Within HSEsol, a (110) slab of tetragonal Y3ScAl4 (P4/mmm) (slab thickness = 7.4 Å) is found to have an electron work function of 3.78 eV.

A (111) film of Ag3ZnIn8 (about 11 Å thick) was studied in r2SCAN, where its electron work function equals 4.10 eV.

Within WC, a (101) slab of tetragonal Sr4Zn (I4/m) (slab thickness = 11.2 Å) is found to have an electron work function of 1.07 eV.

A (100) slab of monoclinic Sr2Pd2Bi3 (C2/m) (slab thickness = 15.9 Å) was studied in r2SCAN, where its electron work function equals 3.07 eV.

A (11-20) slab of NiAs-type titanium(II) selenide (slab thickness = 10.1 Å) was studied in v2-sregTM, where its electron work function equals 3.93 eV.

Within r2SCAN, a (100) slab of monoclinic In3GaAs2Sb2 (C2/m) (slab thickness = 6.7 Å) (remark: doubtful) is found to have an electron work function of 4.26 eV.

Within HSE06, the (001) surface of Sc5Sb4S (I4/mmm) (14.2 Å film) (remark: doubtful) is found to have an electron work function of 3.95 eV.

A 2D sheet of monoclinic V2Se3 (C2/m) (2-layer slab) was studied in SOGGA, where its electron work function equals 4.94 eV.

Within HSE12s, a (010) slab of monoclinic PdTeSe (P2_1/m) (slab thickness = 5.9 Å) is found to have an electron work function of 5.32 eV.

A (010) slab of orthorhombic ScPdAg (Cmcm) (slab thickness = 13.7 Å) was studied in vdW-DF-cx, where its electron work function equals 3.74 eV.

Within HSE06, a (110) slab of cubic CrFeSi (F-43m) (slab thickness = 16.8 Å) (remark: doubtful) is found to have an electron work function of 4.44 eV.

Within r2SCAN, the (100) surface of Ag7Cu2 (C2/m) (13.0 Å film) (remark: doubtful) is found to have an electron work function of 4.08 eV.